Calculated properties

PBEsol gives Ag7Cu2 in P-3m1 a density of states N(E) averaged over approximately E_F ± 0.2 eV of 0.272 states/eV per atom.

r²SCAN+rVV10 predicts that tetragonal Al₅CoMn₄ in P4/mmm, #123 has a density of states N(E) averaged over approximately E_F ± 0.2 eV of 0.449 states/eV per atom, a spin polarization ratio near the Fermi energy of -35.29 % and a largest local spin magnetic moment μ_spin of 2.867 Bohr magnetons.

LDA gives the (111) surface of L12 Ni3Ge in Pm-3m (4.1 Å film) a density of states N(E) averaged over approximately E_F ± 0.2 eV of 1.487 states/eV per atom.

WC gives the cubic Ga₃Y(111) surface in Pm-3m, #221 (9.7 Å thick layer) a density of states N(E) averaged over approximately E_F ± 0.2 eV of 0.430 states/eV per atom.

HSE06 predicts that the tetragonal InPt₂Sc₃(101) surface in P4/mmm, #123 (12.6 Å thick layer) has a density of states N(E) averaged over approximately E_F ± 0.2 eV of 0.398 states/eV per atom.

WC gives the orthorhombic AgCa₂In(110) surface in Pmma, #51 (9.1 Å thick layer) a density of states N(E) averaged over approximately E_F ± 0.2 eV of 0.737 states/eV per atom.

vdW-DF3-opt2 predicts that fcc ruthenium monohydride has a density of states N(E) averaged over approximately E_F ± 0.2 eV of 0.580 states/eV per atom and a mean magnitude of the group velocity on the Fermi surface of 5.987 10⁵ m/s.

HSE06 gives a (100)-oriented slab of Ag₂Au₈Sc (~14 Å thick, indexed on the ordered crystal's axes, outermost Ag replaced by Li) (remark: doubtful) a density of states N(E) averaged over approximately E_F ± 0.2 eV of 0.204 states/eV per atom.

r2SCAN predicts that the orthorhombic PdTa₅(010) surface in Cmmm, #65 (13.5 Å thick layer) has a density of states N(E) averaged over approximately E_F ± 0.2 eV of 1.041 states/eV per atom.

r²SCAN+SOC predicts that the cubic LaPdRuY(110) surface in F-43m, #216 (7.4 Å thick layer) has a density of states N(E) averaged over approximately E_F ± 0.2 eV of 0.559 states/eV per atom.

LDA gives the (11-20) surface of Zr3N2 in R3m (6.4 Å film) a density of states N(E) averaged over approximately E_F ± 0.2 eV of 0.889 states/eV per atom.

TASK predicts that tetragonal BiCoLa₃ in I4/mcm, #140 has a density of states N(E) averaged over approximately E_F ± 0.2 eV of 0.508 states/eV per atom.

PBEsol predicts that hexagonal MoN₃W₂ in P-6m2, #187 has a density of states N(E) averaged over approximately E_F ± 0.2 eV of 0.526 states/eV per atom, an isotropic shear modulus μ (Hill approximation) of 171.0 GPa, an E_Hill of 448.0 GPa, an elastic constant C11 of 671.7 GPa, an elastic constant C12 of 208.2 GPa and an elastic constant C13 of 263.7 GPa.

r2SCAN gives the (110) surface of Y5Te in P4/mmm (10.7 Å film) a density of states N(E) averaged over approximately E_F ± 0.2 eV of 1.425 states/eV per atom.

PBEsol+SOC predicts that cubic CoRuY₂ in Fm-3m, #225 has a density of states N(E) averaged over approximately E_F ± 0.2 eV of 0.579 states/eV per atom.

r2SCAN predicts that the cubic AgAlScZn(110) surface in F-43m, #216 (9.1 Å thick layer) has a density of states N(E) averaged over approximately E_F ± 0.2 eV of 0.430 states/eV per atom.